DFT-HSE06 run on ZrNbAs2 [P63mc, no. 186] finished: D(E) averaged from about 0.2 eV below to about 0.2 eV above EF = 0.409 states/eV per atom
DFT-HSE06 run on Y3Sb2S [P-3m1] finished: D(E) averaged from about 0.2 eV below to about 0.2 eV above EF = 0.257 states/eV per atom
DFT-HSE06 run on β-magnesium pyrovanadate finished: calculated VBM–CBM gap = 4.3 eV
DFT-r2SCAN run on Pb4CdTe3Se2 [C2/m, no. 12] (remark: doubtful) finished: directionally averaged hole effective mass (harmonic mean) = 0.213 m0
DFT-r2SCAN run on ordered AlAs0.75Sb0.25 [R3m, no. 160], with the lattice vectors of Ga4As3Sb (remark: without LO-TO splitting) finished: ω_max(Γ) = 386 cm⁻¹
DFT (LDA) run on Cs2KMoBrF5 [I4mm] finished: largest on-site spin moment = 2.514 μB
AM05 run on infinite-layer SrCuO2 [P4/mmm], +2.4% uniaxial strain along [110] finished: D(E) averaged from about 0.2 eV below to about 0.2 eV above EF = 0.184 states/eV per atom, mean Fermi speed = 6.623 10⁵ m/s
DFT-PBEsol run on LuCoIrGe2 [I-4m2, no. 119], (001) biaxial strain, ε = +0.75% finished: D(E) averaged from about 0.2 eV below to about 0.2 eV above EF = 0.468 states/eV per atom, strain energy = 1.527 meV/atom, direction-averaged in-plane stress σip (positive for tension) = 1.899 GPa